Simulation summary

r²SCAN predicts that an In atom (neighbours O at 2.08, 2.16, 2.21, 2.21, 2.26 and 2.32 Å; nearest metal Ga at 3.14 Å; 4.16 Å from the defect) at an O vacancy (charge +1; the missing O was bonded to 2 In and 1 Ga; nearest metals In at 2.1 Å, In at 2.3 Å, Ga at 3.3 Å, In at 3.4 Å and In at 3.6 Å) in a-InGaO (In:Ga = 1:1) (remark: not checked against measurements; a learned potential made the glass; it may ionize in a larger cell; this method's Ga and In couplings were 30 to 70% too small in two measured radicals; the isotropic part lacks core polarization; this form is never the stable one in HSE06) has a ¹¹⁵In isotropic hyperfine coupling constant of 168 MHz, a ¹¹⁵In hyperfine coupling tensor principal component (smallest in magnitude) of 166 MHz, an intermediate-magnitude principal value of the ¹¹⁵In hyperfine tensor of 167 MHz and a largest-magnitude principal value of the ¹¹⁵In hyperfine tensor of 171 MHz.